DFT results

Within r2SCAN, cubic RbMoO₃ (Pm3̄m) is found to have a calculated E_g of 0.00 eV.